Within DFT-PBE, GaAlN2 in Cm (-3.6% biaxial strain in the (100) plane) is found to have a largest N–ligand distance in the first coordination shell of 1.955 Å and an out-of-plane strain ε_⊥ for the (100) orientation of 1.734 %.
Within DFT (LDA), GeCdS2 in P4/mmm is found to have a volume per atom of 19 Å³/atom.
Y2Ge2Te5 in P-3m1 was studied in hybrid DFT (HSE06), where its computed electronic band gap equals 1.3 eV.
ordered Hf₀.₅Ti₀.₅O₂ in P4̄m2, #115 (under 12 GPa pressure) was studied in DFT-PBEsol, where its computed electronic band gap equals 2.4 eV. Experimentally, Hf0.5Ti0.5O2 (orthorhombic, Pbcn) has an optical gap of 3.42 eV (film, annealed, indirect allowed transition, XPS Hf:Ti 0.38:0.62, optical absorption).
pyrochlore lanthanum zirconate (uniaxial [110] strain of -3%) was studied in DFT-PBEsol, where its density equals 6.223 g/cm^3, its avg. NN distance r_NN equals 2.144 Å, its minimum first-shell distance around O equals 2.064 Å, its largest O–ligand distance in the first coordination shell equals 2.328 Å and its average transverse strain equals 0.848 %. Experimentally, unstrained La2Zr2O7 (Fd-3m) has a density of 6.05 g/cm³.
ordered Mg₀.₄Cd₀.₆Te in R3m, #160 (uniaxial [0001] strain of +1%) was studied in DFT (r2SCAN), where its m_h* (harmonic average over directions) equals 0.320 m0, its elastic strain energy equals 0.464 meV atom⁻¹ and its longitudinal stress in uniaxial tension (+) or compression (−) equals 0.498 GPa.
Ru₆Ir in P3̄m1, #164 (under 1.5 GPa pressure) was studied in DFT (LDA), where its computed electronic band gap equals 0.0 eV.
TaW₂MoS₈ in P3m1, #156 was studied in GFN1-xTB (tight binding), where its volume per atom equals 17 Å³/atom.
Within DFT-PBE, a sheet of manganese(II) bromide (using the MnCl₂ cell parameters) is found to have a net magnetization of 1.7 μ_B/atom.
Zr₂TiGeO₈ in Cm, #8 ((100) biaxial strain, ε_∥ = +3%, ε_⊥ = 0) was studied in DFT (LDA), where its computed electronic band gap equals 3.0 eV.
Within DFT-PBE, Y₂Ni₃PCl in R3m, #160 (uniaxial [0001] strain of +2%) is found to have an average transverse strain of -0.756 %.
Y2BiP3 in P-6m2 was studied in PET-MAD-S 1.6 (machine-learned potential), where its shear modulus (VRH average) equals 41.00 GPa, its aggregate Young's modulus Y (VRH) equals 104.7 GPa, its single-crystal elastic constant C11 equals 126.2 GPa, its single-crystal elastic constant C12 equals 49.74 GPa, its single-crystal elastic constant C13 equals 46.15 GPa and its single-crystal elastic constant C33 equals 173.8 GPa.
ordered BaZr₀.₅Ti₀.₅O₃ in P4/mmm, #123 (+3% (001) biaxial strain) was studied in DFT-PBEsol (remark: doubtful), where its elastic strain energy equals 24.17 meV atom⁻¹.
Y₂Mn₁₁Co₆C₃ in R3̄m, #166 was studied in DFT-PBE, where its largest atomic spin magnetic moment equals 2.320 Bohr magnetons.
ordered In₀.₄Ga₀.₆P in R3m, #160 was studied in DFT (r2SCAN), where its m_h* (harmonic average over directions) equals 0.259 m0.
ordered Na₀.₇₅Li₀.₂₅FeS₂ in P1, #1 was studied in hybrid DFT (HSE06), where its computed minimum direct band gap equals 2.523 eV and its largest atomic spin magnetic moment equals 3.664 Bohr magnetons.
Within PET-MAD-S 1.6 (machine-learned potential), MgAl₃B₈ in Pmmm, #47 is found to have a shear modulus (VRH average) of 125.4 GPa and an aggregate Young's modulus Y (VRH) of 305.2 GPa.
MgSc₂C₂ in P3̄m1, #164 was studied in DFT-PBE, where its density equals 3.396 g/cm^3, its avg. NN distance r_NN equals 2.362 Å, its cell parameter a equals 3.971 Å, its lattice parameter c equals 4.949 Å and its average nearest-neighbor distance at the 4-coordinate Sc site equals 2.325 Å.
Ti₄Hf₄CN₇ in Amm2, #38 was studied in DFT-PBE (remark: doubtful: it includes the strain energy of another functional's geometry), where its heat of formation equals -1.8 eV atom⁻¹.
HgZnOSe in P3m1, #156 was studied in MACE-MPA-0 (machine-learned potential), where its volume per atom equals 19 Å³/atom.
Within PBE0, La₂NiSnO₆ in P2₁/c, #14 (magnetic moments reversed on every other (001) plane) is found to have a net magnetization of 0.0 μ_B/atom.
Sr₂MgGe₂O₇ in P4̄2₁m, #113 (uniaxial [001] strain of +1%) was studied in rSCAN, where its computed minimum direct band gap equals 4.402 eV.
TiRuV₄W₂O₂₀ in Pm, #6 (uniaxial [001] strain of +2.4%, laterally clamped) was studied in DFT-PBE, where its avg. NN distance r_NN equals 1.753 Å, its minimum first-shell distance around O equals 1.677 Å and its largest O–ligand distance in the first coordination shell equals 2.035 Å.
LuNbP2I2 in Pm (+4.5% biaxial strain in the (100) plane) was studied in HSE06@PBE, where its computed minimum direct band gap equals 1.855 eV.
Within hybrid DFT (HSE06), a sheet of germanium monoxide is found to have a computed minimum direct band gap of 3.367 eV.
SrCd in R3̄m, #166 was studied in optB88-vdW (remark: doubtful: it relaxed to a cell whose proportions differ from the given one's by over 8%), where its DOS within ~0.2 eV of E_F equals 0.718 states/eV per atom.
A sheet of tungsten ditelluride was studied in DFT-PBE, where its ionization potential (IP) equals 4.6 eV.
Within rev-vdW-DF2, Zn₂GeTe₃ in P3m1, #156 is found to have a volume per atom of 32 Å³/atom.
LaAgO₂ in R3̄m, #166 (under 5 GPa pressure) was studied in DFT (LDA), where its computed minimum direct band gap equals 2.845 eV.
Within WC, Ni3Pt in P-6m2 is found to have a computed electronic band gap of 0.0 eV.
wurtzite aluminum nitride (uniaxial [112̄0] strain of +2%) was studied in PET-MAD-S 1.6 (machine-learned potential), where its elastic strain energy equals 4.219 meV atom⁻¹ and its longitudinal stress in uniaxial tension (+) or compression (−) equals 6.337 GPa.
HfGeN2 in P4/mmm was studied in DFT-PBEsol, where its wavenumber of the lowest-lying optical phonon at the Brillouin zone centre (negative if imaginary) equals -133.2 cm⁻¹.